subsurface B_i in NiAl(100) (Al termination), 1.5 B atoms/nm², lowest-energy site 2.15–4.3 Å below the surface
functional: rev-vdW-DF2
remark: run without spin, though it may be magnetic
lowest of the three vibrational frequencies of B (host atoms fixed): 417 cm⁻¹
B local vibrational mode (LVM) frequency, middle of three, host frozen: 602 cm⁻¹
B local vibrational mode (LVM) frequency, highest of three, host frozen: 656 cm⁻¹

aqueous cleavage of the Si-Si bond of Si(NH2)3-SiH3 (a cluster model of silicon-rich nitride) by water, 3 additional explicit water molecules, pure water, associative pathway, not the lowest one found
functional: r2SCAN-D4/SMD//B3LYP-D4
remark: this method missed its lab check
Δ‡G at 25 °C (greatest increase from the reactants or any preceding local minimum): 74.3 kJ mol⁻¹